1. reconstructed NH2- and NH-terminated amorphous Si3N4 surface with 3.4 HCl/nm² added, recoil ejection of SiCl(NH2) from the surface, single trajectory, recoil energy 17.62 eV, whole SiCl(NH2) group kicked along the outward surface normal, 2 Si–N bonds to the surface, group's Si atom 1.89 Å below the topmost atom, 1.16 nm² cell, 0 K: r2SCAN molecular dynamics (remark: a learned potential made the glass) max. displacement in the slab as the SiCl(NH2) group gets clear 2.16 angstrom
2. pristine Si(100) in the p(2×2) buckled-dimer reconstruction after an uptake of 5.1 F atoms nm⁻², recoil ejection of SiF from the surface, single trajectory, recoil energy 8.243 eV, whole SiF group kicked along the outward surface normal, 3 Si–Si bonds to the surface, group's Si atom 1.51 Å below the topmost atom, 1.18 nm² cell, 0 K: r2SCAN molecular dynamics max. displacement in the slab as the SiF group gets clear 1.47 angstrom
3. (110)-oriented molybdenum with 3.6 × 10¹⁴ fluorine atoms/cm² added to its bare surface, recoil ejection of MoF from the surface, single trajectory, E_recoil = 9.093 eV, whole-group kick of MoF (shared ligands counted) outward along the surface normal, 10 Mo-Mo + 2 F-Mo anchoring bonds, Mo depth 1.43 Å below the highest atom, 0.84 nm² cell at 0 K: r2SCAN molecular dynamics max. displacement in the slab as the MoF group gets clear 0.24 angstrom
4. initially bare amorphous HfO2 surface modified by 2.5 added HF per nm², recoil ejection of OH from the surface, single trajectory, recoil energy 8.592 eV, whole OH group kicked along the outward surface normal, 3 O–Hf bonds to the surface, group's O atom 1.76 Å below the topmost atom, 1.19 nm² cell, 0 K: r2SCAN molecular dynamics (remark: a learned potential made the glass) max. displacement in the slab as the OH group gets clear 1.04 angstrom